Calculations on trigonal Ba3Fe2O9Ru in P-3m1, No. 164 with r2SCAN+U yield a net magnetic moment of 0.1 μB/atom.